DFT results

| Formula | System | Functional | Remark | Result |
|---|---|---|---|---|
| InGaZnO4 (amorphous, low density, 5.53 g/cm³) | O atom (bonded to 2 Ga and 1 Zn; 2.88 Å from the defect) at an O vacancy holding one H (charge +1; as H on metal; the missing O was bonded to 1 In, 1 Ga and 1 Zn; nearest metals Ga at 1.7 Å, Zn at 2.0 Å, In at 2.3 Å, Ga at 2.8 Å and Ga at 3.3 Å) | HSE06 on r2SCAN geometries | such values missed their lab check; a learned potential made the glass; includes a lasting rearrangement of the glass | quadrupole coupling C_Q of ¹⁷O 6.09 MHz |
| amorphous In-Ga-Zn oxide (In:Ga:Zn = 4:1:1) | O atom (bonded to 3 In and 1 Ga; 3.65 Å from the defect) at an O vacancy holding one H (charge -1; as H on metal; the missing O was bonded to 4 In; nearest metals Ga at 1.7 Å, In at 1.7 Å, In at 1.8 Å, In at 3.2 Å and Zn at 3.6 Å) | HSE06 on r2SCAN geometries | such values missed their lab check; a learned potential made the glass; it may ionize in a larger cell; metals trap two of the electrons, and in HSE06 such forms are almost never as stable as charge +1 | quadrupole coupling C_Q of ¹⁷O 2.63 MHz |
| amorphous In-Ga-Zn-O (In:Ga:Zn = 10:1:1) | O atom (bonded to 3 In; 3.69 Å from the defect) at an O vacancy (charge 0; the missing O was bonded to 3 In; nearest metals In at 1.4 Å, In at 2.1 Å, In at 2.2 Å, In at 3.2 Å and In at 3.6 Å) | HSE06 on r2SCAN geometries | such values missed their lab check; a learned potential made the glass | quadrupole coupling C_Q of ¹⁷O 4.56 MHz |
| amorphous In-Ga-Zn-O (In:Ga:Zn = 2:1:1) | O atom (bonded to 3 In; 1.53 Å from the defect) at interstitial H (charge +1; as a hydroxyl; nearest metals Zn at 2.4 Å, Ga at 2.5 Å, In at 2.6 Å, In at 2.7 Å and In at 2.7 Å) | LAK on r2SCAN geometries | such values missed their lab check; a learned potential made the glass | quadrupole coupling C_Q of ¹⁷O 3.21 MHz |
| amorphous indium-zinc oxide (1:3 In:Zn) | O atom (bonded to 1 In and 4 Zn; to 1 In and 3 Zn without the defect; 3.47 Å from the defect) at an O vacancy (charge 0; the missing O was bonded to 2 In and 2 Zn; nearest metals In at 1.4 Å, Zn at 2.1 Å, In at 2.7 Å, Zn at 3.2 Å and Zn at 3.3 Å) | HSE06 on r2SCAN geometries | such values missed their lab check; a learned potential made the glass; includes a lasting rearrangement of the glass | quadrupole coupling C_Q of ¹⁷O 2.98 MHz |
| amorphous gallium-zinc oxide (1:5 Ga:Zn) | O atom (bonded to 1 Ga and 2 Zn; 2.83 Å from the defect) at an O vacancy holding one H (charge +1; as H on metal; the missing O was bonded to 1 Ga and 3 Zn; nearest metals Zn at 1.5 Å, Zn at 2.1 Å, Zn at 2.1 Å, Ga at 2.4 Å and Zn at 3.4 Å) | r2SCAN | such values missed their lab check; a learned potential made the glass | quadrupole coupling C_Q of ¹⁷O 3.89 MHz; field-gradient asymmetry η 0.55 |
| amorphous In2O3 | O atom (bonded to 4 In; 3.77 Å from the defect) at interstitial H (charge +1; as a hydroxyl; nearest metals In at 2.9 Å, In at 2.9 Å, In at 2.9 Å, In at 3.1 Å and In at 3.1 Å) | r2SCAN | such values missed their lab check; a learned potential made the glass | quadrupole coupling C_Q of ¹⁷O 1.09 MHz; field-gradient asymmetry η 0.50 |
| amorphous In-Ga-Zn-O (In:Ga:Zn = 1:3:2) | O atom (bonded to 1 In and 2 Ga at 1.79 to 2.30 Å), non-defective cell, melt-quench realization 7 | r2SCAN with semicore states | such values missed their lab check; a learned potential made the glass | quadrupole coupling C_Q of ¹⁷O 5.79 MHz |
| amorphous In-Ga-Zn-O (In:Ga:Zn = 3:2:1) | O atom (bonded to 2 In, 1 Ga and 1 Zn; 4.00 Å from the defect) at interstitial H (charge -1; as H on metal; nearest metals Ga at 1.8 Å, In at 2.0 Å, Zn at 2.4 Å, In at 2.5 Å and Ga at 2.8 Å) | r2SCAN | such values missed their lab check; a learned potential made the glass; usually not the lowest form at this charge; includes a lasting rearrangement of the glass | quadrupole coupling C_Q of ¹⁷O 1.96 MHz; field-gradient asymmetry η 0.85 |
| amorphous In-Ga-Zn oxide (In:Ga:Zn = 3:1:1) | O atom (bonded to 1 In and 3 Zn; 3.08 Å from the defect) at interstitial H (charge +1; as a hydroxyl; nearest metals Zn at 2.4 Å, Zn at 2.4 Å, In at 2.6 Å, Zn at 2.8 Å and Zn at 2.9 Å) | LAK on r2SCAN geometries | such values missed their lab check; a learned potential made the glass | quadrupole coupling C_Q of ¹⁷O 1.92 MHz |